Simulation summary

TiCr2Ir3 (space group P2/c, no. 13) was studied in r²SCAN, where its atomic volume equals 14.1 Å³/atom.